DFT results

Q: What does PET-MAD-S 1.6 (machine-learned potential) give for NaLiC2 [#44]?
A: The mixing enthalpy with respect to Immm LiC and Immm NaC is 61.25 meV atom⁻¹.

Task: estimate the optB88-vdW result for NaLi2C3 [#44] (remark: doubtful: it includes the strain energy of another functional's geometry).
Answer: mixing enthalpy with respect to Immm LiC and Immm NaC 42.10 meV atom⁻¹

Q: What does optB88-vdW give for Na5LiC6 [Imm2] (remark: doubtful: it includes the strain energy of another functional's geometry)?
A: The mixing enthalpy with respect to Immm LiC and Immm NaC is 24.27 meV atom⁻¹.